Computed values

r2SCAN+D4 run on S2Sb3Te [P-3m1, #164] finished: formation enthalpy = -0.16 eV per atom
DFT-r2SCAN run on scheelite-type O4VY, interstitial Cu finished: binding energy E_b of one inserted Cu atom = -2.98 eV, volume change on inserting one Cu atom = 10.0 Å³, change in total magnetization of the cell upon insertion of one Cu atom = 1 Bohr magnetons